Calculated properties

When a bismuth substitutional on tin (BiSn) in monoclinic La3SnO3 in C2/m (on 1 of 4 sublattice sites) is calculated with PET-OMat-S (machine-learned potential), the energy of substitution is -0.5 eV.
We ran PET-OMat-S (machine-learned potential) on Cu substituting for Co (6-fold site) in Co2Al5 in P63/mmc (1 in 8) and found that its energy of substitution is 1.2 eV.
When a tin substitutional on aluminum (SnAl) (next to 6 Al, 3 Ta and 3 Zr) in trigonal Zr3Ta3Al2C4 in P3m1 (on 1 of 6 sublattice sites) is calculated with r2SCAN+SOC, the energy of substitution is -0.2 eV.
We ran r2SCAN+SOC on Sb substituting for Si (next to 4 Mo, 3 Si and 3 Ti) in Ti4Mo2Si5 in C2/c (1 in 20) (remark: doubtful: it includes the strain energy of another functional's geometry) and found that its energy of substitution is 1.9 eV.
When an antimony substitutional on chromium (SbCr) in CuAl2-type Cr2B (on 1 of 16 sublattice sites) is calculated with AM05 (remark: doubtful: it includes the strain energy of another functional's geometry), the energy of substitution is 2.9 eV.
We ran OFR2 on an indium substitutional on ruthenium (InRu) in tetragonal RuCoNi2Al4 in P4/mmm (on 1 of 4 sublattice sites) (remark: doubtful: it includes the strain energy of another functional's geometry) and found that its energy of substitution is 3.5 eV.
When a tellurium substitutional on arsenic (TeAs) (site 1 of 2) in orthorhombic Ga5As3Se3 in Pmm2 (on 1 of 12 sublattice sites) is calculated with vdW-DF3-opt2 (remark: doubtful: it includes the strain energy of another functional's geometry), the energy of substitution is 1.0 eV.
When a strontium substitutional on magnesium (SrMg) (4-fold site) in trigonal Mg3Nb6O11 in P-3m1 (on 1 of 6 sublattice sites) is calculated with DFT (LDA) (remark: doubtful: it includes the strain energy of another functional's geometry), the energy of substitution is 0.5 eV.
We ran DFT (LDA) on a tungsten substitutional on niobium (WNb) (3-fold site) in trigonal Nb2CuCS2 in P3m1 (on 1 of 8 sublattice sites) (remark: doubtful: it includes the strain energy of another functional's geometry) and found that its energy of substitution is 1.7 eV.
When a lead substitutional on tin (PbSn) (site 1 of 7) in monoclinic Sn7Ge6Si3 in Pm (on 1 of 14 sublattice sites) is calculated with DFT-r2SCAN, the energy of substitution is 0.5 eV.
When a silicon substitutional on indium (SiIn) (site 3 of 5) in monoclinic In5Ga2P3Sb4 in Cm (on 1 of 15 sublattice sites) is calculated with r2SCAN+SOC (remark: doubtful: it includes the strain energy of another functional's geometry), the energy of substitution is 1.0 eV.
When As substituting for Se (site 1 of 6) in Cd2Zn2Se3Te in Cm (1 in 12) is calculated with r2SCAN+rVV10, the energy of substitution is 2.0 eV.
We ran DFT-PBEsol on a magnesium substitutional on titanium (MgTi) (10-fold site) in tetragonal Ti3Cu4 in I4/mmm (on 1 of 15 sublattice sites) and found that its energy of substitution is 0.3 eV.
We ran rev-vdW-DF2 on a molybdenum substitutional on niobium (MoNb) (site 5 of 5) in monoclinic Nb2AsP in C2 (on 1 of 16 sublattice sites) (remark: doubtful: it includes the strain energy of another functional's geometry) and found that its energy of substitution is 1.0 eV.
We ran DFT-HSE06 on a strontium substitutional on scandium (SrSc) (site 1 of 2) in bixbyite Sc2O3 (on 1 of 16 sublattice sites) and found that its energy of substitution is 6.4 eV.
When Si substituting for Al (site 1 of 2) in YNi2Al3 in P6/mmm (1 in 18) is calculated with r2SCAN+rVV10, the energy of substitution is 0.0 eV.